Crystal	Symmetry	Functional	Result
silver pyrovanadate	R-3, no. 148	HSE	calculated least direct gap 3.23 eV
NaHf2NF6	C2/m, no. 12	HSE	calculated least direct gap 5.46 eV; density 7.17 g/cm³; energy above competing phases 82 meV/atom
As2SeS2	Pmn21	HSE	calculated least direct gap 1.77 eV
chalcopyrite zinc silicon nitride	-	HSE	calculated least direct gap 4.76 eV